Simulation summary

HSE06 on r²SCAN geometries predicts that a Ga atom (bonded to 4 O; 2.50 Å from the defect) at interstitial H (charge -1; as H on metal; nearest metals Ga at 1.5 Å, Zn at 2.3 Å, Ga at 2.5 Å, Ga at 2.9 Å and Zn at 3.0 Å) in glassy InGaZnO4 (remark: such values missed their lab check; a learned potential made the glass; the structure isn't a minimum in HSE06; usually not the lowest form at this charge) has a ⁷¹Ga quadrupole coupling constant (C_Q) of -24.3 MHz.